Calculated properties

crystal & symmetry & method & result \\
\hline
orthorhombic Ag₅MgSr₆ & Immm & r2SCAN meta-GGA & real part of the dielectric constant at a wavelength of 633 nm -0.75; imaginary part of the relative permittivity at 633 nm 6.9 \\
Ba8Sb & I4/mmm & r2SCAN meta-GGA & crystal density 3.95 g/cm3 \\